Simulation summary

Task: estimate the DFT-r2SCAN result for a neutral Ag-on-Cr antisite in Cr4AgZnS8 [I-4m2] (28-atom cell).
Answer: mean density of states in a window of roughly ±0.4 eV centred on EF 0.357 states/eV per atom, spin polarization around the Fermi energy 41.75 %, net spin magnetic moment per cell 17.96 μB and largest atomic spin magnetic moment 2.977 μB

Task: estimate the SCAN result for the niobium nitride Nb4N5 [I4/m, #87].
Answer: mean density of states in a window of roughly ±0.4 eV centred on EF 0.225 states/eV per atom

Task: estimate the HSE12s result for the neutral lanthanum vacancy (6-fold site) in La5B2N4O2 [P-1, #2] (cell size N_atoms = 26).
Answer: mean density of states in a window of roughly ±0.4 eV centred on EF 0.124 states/eV per atom

Q: What does DFT-PBEsol give for a substitutional palladium impurity at the iridium site in lanthanum copper iridium germanide LaCuIrGe2 [I-4m2, #119] (on 1 of 5 sublattice sites)?
A: The mean density of states in a window of roughly ±0.4 eV centred on EF is 0.606 states/eV per atom.

Q: What does optB88-vdW give for TiS [P-6m2]?
A: The mean density of states in a window of roughly ±0.4 eV centred on EF is 0.371 states/eV per atom.

Task: estimate the rMS-RPBEl result for the hafnium tin selenide HfSnSe4 [P-1, #2].
Answer: mean density of states in a window of roughly ±0.4 eV centred on EF 0.275 states/eV per atom

Q: What does DFT (LDA) give for intermetallic Sc8Ru2ZnCu [I4/mmm, #139]?
A: The mean density of states in a window of roughly ±0.4 eV centred on EF is 1.099 states/eV per atom.

Q: What does DFT-r2SCAN give for a neutral boron interstitial in intermetallic Ag5Al3 [P-4m2, #115] (cell size N_atoms = 32)?
A: The mean density of states in a window of roughly ±0.4 eV centred on EF is 0.276 states/eV per atom.

Task: estimate the DFT-PBEsol result for a neutral zirconium-on-niobium antisite defect in zirconium titanium niobium nitride Zr2Ti2NbN5 [R3m, #160] (cell size N_atoms = 40) (remark: doubtful: the cells may differ in a second way, such as a distortion that only some of them made, so their differences needn't come from the stated change).
Answer: mean density of states in a window of roughly ±0.4 eV centred on EF 0.369 states/eV per atom

Task: estimate the optB86b-vdW result for ordered Mg7In0.5Ga0.5 [P4/mmm, #123] (remark: doubtful).
Answer: mean density of states in a window of roughly ±0.4 eV centred on EF 0.387 states/eV per atom

Task: estimate the DFT-r2SCAN result for Al substituting for V in WV2O6 [P42/mnm] (1 in 8).
Answer: mean density of states in a window of roughly ±0.4 eV centred on EF 0.301 states/eV per atom, spin polarization around the Fermi energy 98.45 %, net spin magnetic moment per cell 14 μB and largest atomic spin magnetic moment 1.574 μB

Q: What does DFT-HSE06 give for a neutral Cu-on-Te antisite (next to 2 Co and 2 Cu) in Co3Cu3Te8 [R-3m] (28-atom cell)?
A: The mean density of states in a window of roughly ±0.4 eV centred on EF is 0.283 states/eV per atom.